Calculated properties

Within r²SCAN+rVV10, a free-standing (110) film of 2 cation layers cut from tetragonal (P42/nmc) HfO2 (indexed on a 3.6 × 3.6 × 5.2 Å cell, in-plane lattice relaxed, with areas as cut, bare) (remark: not checked against measurements; the film left that phase as it relaxed, and what it became depends on the search) is found to have a bond length averaged over cation layer 1 as counted from each of the two surfaces of 2.043 Å.
Within r²SCAN+rVV10, monoclinic (P21/c) Hf0.5Zr0.5O2 with N on 3.12% of the anion sites and compensating vacancies on 1.56% of the O sites (clamped to the polar phase's (001) plane at -2% biaxial strain, in its own lowest orientation, one quasi-random Hf16Zr16O61N2 cell) is found to have a Bader charge of Hf (average) of 2.70 e, a Bader charge of Zr (average) of 2.66 e, a Bader charge of O (average) of -1.35 e and a Bader charge of N (average) of -1.73 e.